Relaxed structures from a DFT study of cleavage through a sheet of Re on Rh sites in the (111) plane of Rh (Fm-3m); 4.0 Re per nm² or 1 per 4 primitive cells of the plane, neutral cell, cut between atomic planes 2.19 Å apart

They can include metastable forms, forms that only their symmetry keeps from distorting, and reference structures, such as a clean host or a free molecule. Many lattices were held, and may come from another functional. Learned potentials proposed many of the starting structures, and made any amorphous part.

A slab (1 Re and 27 Rh atoms), relaxed in r2SCAN with the first 4 atoms held:
28
Lattice="5.3743 0 0 2.6871 4.6543 0 0 0 25.7" pbc="T T F"
Rh 1.344 0.775 12.832
Rh 4.031 0.775 12.832
Rh 2.687 3.102 12.832
Rh 5.374 3.102 12.832
Rh 1.344 0.775 6.286
Rh 4.031 0.773 6.294
Rh 2.686 3.103 6.294
Rh 5.376 3.103 6.294
Rh 2.687 1.551 8.44
Rh 5.374 1.551 8.44
Rh 4.031 3.877 8.44
Rh 6.718 3.878 8.439
Rh 1.344 2.327 10.616
Rh 4.031 2.326 10.622
Rh 2.687 4.653 10.616
Rh 5.375 4.653 10.616
Rh 6.718 3.878 14.986
Rh 2.689 1.551 15.053
Rh 5.373 1.551 15.053
Rh 4.031 3.876 15.053
Rh 4.031 2.326 17.237
Rh 0.004 0.001 17.251
Rh 2.684 0.001 17.251
Rh 1.344 2.322 17.251
Re 1.344 0.775 19.284
Rh 4.031 0.789 19.417
Rh 2.699 3.095 19.417
Rh 5.362 3.095 19.417

A periodic cell of the crystal with a sheet of the guest (ReRh27), relaxed in r2SCAN:
{"group": "R-3m", "cell": {"a": 5.374, "c": 46.199}, "sites": [["Re", "3a", 0, 0, 0], ["Rh", "6c", 0, 0, 0.1429], ["Rh", "6c", 0, 0, 0.2855], ["Rh", "6c", 0, 0, 0.4294], ["Rh", "9e", 0, 0.5, 0], ["Rh", "18h", 0.0002, 0.5001, 0.5715], ["Rh", "18h", 0.0003, 0.5002, 0.8571], ["Rh", "18h", 0.0024, 0.5012, 0.7137]]}
